When Mg2PbS3 (P-3m1) (+1% biaxial strain in the (0001) plane) is calculated with PET-OMAD-S (machine-learned potential), the total energy per atom referenced to zero strain is 1.567 meV atom⁻¹ and the mean in-plane stress σ_∥ (positive = tensile) is 1.232 GPa.
We ran PBEsol on Cd3Hg2S5 (R3m) (-2% uniaxial strain along [0001]) and found that its total energy per atom referenced to zero strain is 2.063 meV atom⁻¹ and its σ_uniaxial (tensile > 0) is -1.317 GPa.
When MgCd3Te4 (Pmm2) (+1.2% shear strain between [001] and [010]) is calculated with PET-OMat-S (machine-learned potential) (remark: without LO-TO splitting), the highest Γ-point phonon frequency is 242 cm⁻¹.
When SrBeSbH (#156) (+1.5% [0001] uniaxial strain) is calculated with LDA, the total energy per atom referenced to zero strain is 0.919 meV atom⁻¹ and the σ_uniaxial (tensile > 0) is 1.119 GPa.
We ran r2SCAN on intermetallic Pt6SnPb5 (#155) ((0001)-plane biaxial strain: -2.25%, cell clamped out of plane) and found that its lowest optical-branch frequency at the BZ center (negative for an imaginary mode) is 54.46 cm⁻¹.
We ran HISS on BaSrCa2P2O (#107) (-0.5% [001] uniaxial strain) and found that its computed direct band gap is 1.762 eV, its total energy per atom referenced to zero strain is 0.173 meV atom⁻¹ and its σ_uniaxial (tensile > 0) is -0.458 GPa.
We ran HSE06 on intermetallic MoIr2CuAl4 (#99) and found that its D(E) averaged from about 0.2 eV below to about 0.2 eV above E_F is 0.250 states/eV per atom, its spin polarisation in the vicinity of the Fermi level is 40.92 % and its largest on-site spin moment is 1.157 Bohr magnetons.
We ran HSE06 on V2TiMoSi4 (Pmm2) (remark: doubtful: it relaxed to a cell whose proportions differ from the given one's by over 8%) and found that its computed E_gap is 0.00 eV.
We ran PBEsol on hafnium titanium vanadium nitride (Hf2TiVN) (#123) and found that its single-crystal elastic constant C33 is 299.0 GPa, its single-crystal elastic constant C44 is 102.3 GPa, its ħω_p (directional average) is 4.005 eV, its ω_p (basal plane) is 3.995 eV, its c-axis unscreened plasma energy is 4.023 eV and its mean ρ_0 × λ over crystal directions is 10.71 10⁻¹⁶ Ω m².
When magnesium silver tin sulfide (MgAg2SnS4) (#82) is calculated with HSE06, the computed E_gap is 1.99 eV.
We ran r2SCAN+D3(BJ) on intermetallic KLiBe2Bi2 (#164) (remark: doubtful: it includes the strain energy of another functional's geometry) and found that its formation energy from the elements is -0.15 eV/atom.
We ran PBEsol on strontium gallium nitride (SrGaN) (#129) and found that its lowest optical-branch frequency at the BZ center (negative for an imaginary mode) is 64.77 cm⁻¹, its ab-plane electron-phonon resistivity at 300 K is 21.68 μΩ cm, its phonon resistivity ρ_ph parallel to c at T = 300 K is 78.14 μΩ cm, its λ is 0.336 and its electron mean free path (EMFP) at 300 K is 10.60 nm.
We ran r2SCAN on Ba2Mg2SiGe (#26) and found that its formation energy from the elements is -0.51 eV/atom.
When Cs2ZnGeTe4 (#121) is calculated with vdW-DF-C09, the electron effective mass is 0.33 m_e.
We ran HSE06 on radium copper chloride (RaCu2Cl6) (#71) (remark: doubtful: it relaxed to a cell whose proportions differ from the given one's by over 8%) and found that its formation energy from the elements is -1.19 eV/atom.
When intermetallic TaMo7 (#65) is calculated with HSE06, the computed E_gap is 0.00 eV.
We ran PBEsol on intermetallic Ta2AuAl (#35) (remark: without LO-TO splitting) and found that its highest Γ-point phonon frequency is 289 cm⁻¹.
We ran LDA on Ga4SnBi2Se (I-42m) and found that its formation energy from the elements is -0.09 eV/atom.
We ran PBEsol on Al2PAsO8 (Cmmm) (+3.6% shear strain between [001] and [100]) and found that its total energy per atom referenced to zero strain is 7.888 meV atom⁻¹ and its shearing stress is 8.210 GPa.
We ran AM05 on silver yttrium sulfide (AgYS2) (#141) and found that its electron effective mass is 0.25 m_e.
When cesium zinc bismuth arsenide (CsZn4BiAs2) (#123) (-2% [001] uniaxial strain) is calculated with HISS (remark: doubtful), the computed E_gap is 0.28 eV.
We ran LDA on ordered Sn0.25Ge0.75 (#63) and found that its D(E) averaged from about 0.2 eV below to about 0.2 eV above E_F is 0.044 states/eV per atom.
When K2HfF4BrCl (#8) is calculated with r2SCAN+SOC (remark: doubtful), the orientationally averaged effective hole mass (harmonic average) is 5.516 m_e.
We ran PBEsol on FrBrCl (#12) (4 GPa) and found that its cell volume per atom is 33.4 Å^3/atom.